Computed values

ZrNi2Al5 [I4/mmm] by r2SCAN → resistivity at 300 K (a) 11 μΩ cm, resistivity at 300 K (c) 25 μΩ cm
indium triphosphide [R-3m], holes by r2SCAN + spin-orbit coupling (remark: The undoped crystal's own electrons and holes change the coefficient by 10 μV/K or more up to 10²¹ per cm³ at 300 K, up to 10²¹ at 600 K and up to 10²¹ at 900 K, and the second set's often at heavier doping and lower temperature too. Those values hang on the overlap, and on giving electrons and holes the same relaxation time. r2SCAN can close a real gap. HSE06 gives these bands no gap) → Seebeck coefficient at 900 K (doping 1e+18 per cm³) 27 μV/K, Seebeck coefficient at 900 K (doping 1e+19 per cm³) 28 μV/K, Seebeck coefficient at 900 K (doping 1e+20 per cm³) 32 μV/K, Seebeck coefficient at 900 K (doping 1e+21 per cm³) 55 μV/K
rubidium tetrafluoroaurate [I4/mcm], holes by r2SCAN + spin-orbit coupling (remark: The holes are so heavy that they may hop rather than move in bands, which the calculation assumes) → Seebeck coefficient at 600 K (doping 1e+18 per cm³) 834 μV/K, Seebeck coefficient at 600 K (doping 1e+19 per cm³) 636 μV/K, Seebeck coefficient at 600 K (doping 1e+20 per cm³) 437 μV/K, Seebeck coefficient at 600 K (doping 1e+21 per cm³) 235 μV/K
Föppl-structure lithium peroxide by r2SCAN → nearest neighbours (O–O) 1.53 Å, nearest neighbours (Li–O) 1.95 Å
YGe2 [Cmmm] by r2SCAN → rms displacement at 298 K (Y, a) 0.082 Å, rms displacement at 298 K (Y, b) 0.113 Å, rms displacement at 298 K (Y, c) 0.081 Å, rms displacement at 298 K (Ge, a) 0.099 Å, rms displacement at 298 K (Ge, b) 0.124 Å, rms displacement at 298 K (Ge, c) 0.098 Å
BaPd2P4 [I4/mmm], n-type carriers by HSE06 + spin-orbit coupling → Seebeck coefficient at 900 K (doping 1e+18 per cm³) 37 μV/K, Seebeck coefficient at 900 K (doping 1e+19 per cm³) 37 μV/K, Seebeck coefficient at 900 K (doping 1e+20 per cm³) 35 μV/K, Seebeck coefficient at 900 K (doping 1e+21 per cm³) -10 μV/K
BaSiTeO6 [P312], at a temperature of 600 K by r2SCAN → median speed (heat carriers along the best direction) 2.2 km/s, median lifetime (heat carriers along the best direction) 4.2 ps
La6MoO12 [R-3], at a temperature of 300 K by r2SCAN → frequency below which heat is carried in 100 nm grains (50%) 57 cm-1, frequency below which heat is carried in 100 nm grains (90%) 156 cm-1
As2Te2S [P-1], at a temperature of 600 K by r2SCAN+rVV10 → frequency below which heat is carried (50%) 23 cm-1, frequency below which heat is carried (90%) 68 cm-1
Ga2AlAsTe3 [Cm], at a temperature of 300 K by r2SCAN+rVV10 → frequency below which heat is carried (50%) 45 cm-1, frequency below which heat is carried (90%) 90 cm-1
TmBi2O4Br [P4/mmm], at a temperature of 300 K by r2SCAN → median free path (heat carriers) 33 nm, median speed (heat carriers) 2.1 km/s, median lifetime (heat carriers) 16 ps
Ba3AgTa2O9 [C2/m] by r2SCAN (remark: has imaginary modes) → most imaginary phonon frequency -77 cm-1, highest phonon frequency 831 cm-1, highest longitudinal phonon frequency at gamma 829 cm-1
Sr2BiVO6 [Cmc21], n-type carriers by r2SCAN + spin-orbit coupling → highest power factor over relaxation time (300 K) 7.7 ×10¹⁰ W/(m K² s), highest power factor over relaxation time (600 K) 8.6 ×10¹⁰ W/(m K² s), highest power factor over relaxation time (900 K) 8.5 ×10¹⁰ W/(m K² s)
Th(SO4)(OH)2 [Pnma] by r2SCAN → nearest neighbours (H–O) 0.97 Å, nearest neighbours (S–O) 1.47 Å, nearest neighbours (Th–O) 2.35 Å
Ba10MnRu4O20 [I4/mmm] by r2SCAN+U (remark: may be too low, without LO-TO splitting) → highest phonon frequency 621 cm-1
CdCl2-type cadmium bromide, n-type carriers by HSE06 + spin-orbit coupling → Seebeck coefficient at 600 K (doping 1e+18 per cm³) -420 μV/K, Seebeck coefficient at 600 K (doping 1e+19 per cm³) -229 μV/K, Seebeck coefficient at 600 K (doping 1e+20 per cm³) -79 μV/K